{"formula": "LiBa3SbO6", "sg": "R-3c, No. 167", "xc": "HSE06 hybrid DFT", "calculated smallest direct gap [eV]": 5.12, "calculated energy gap including spin-orbit interaction [eV]": 4.89, "calculated smallest direct gap including spin–orbit coupling (SOC) [eV]": 5.10}
{"formula": "LaMg3", "sg": "P6_3/mmc, No. 194", "xc": "r2SCAN meta-GGA", "wavelength of the dip in R(λ) [nm]": 410, "R at the reflectance dip [%]": 46}
{"formula": "MnZr2TiS6", "sg": "R3, No. 146", "xc": "r2SCAN meta-GGA", "Fermi-level DOS projected onto Mn 3d orbitals (per eV per Mn atom)": 0.099, "Fermi-level DOS projected onto Zr 4d orbitals (per eV per Zr atom)": 0.22, "Fermi-level DOS projected onto Ti 3d orbitals (per eV per Ti atom)": 1.05, "Fermi-level DOS projected onto S 3p orbitals (per eV per S atom)": 0.037}
{"formula": "Na3Tl3MnI8", "sg": "R-3m, No. 166", "xc": "r²SCAN+U+rVV10", "net magnetization [μB/atom]": 0.0}